Calculations on CuZn<sub>2</sub>Si (Pmm2) with PET-OMAD-S (machine-learned potential) (remark: without LO-TO splitting) yield a highest Γ-point phonon frequency of 256 cm^-1.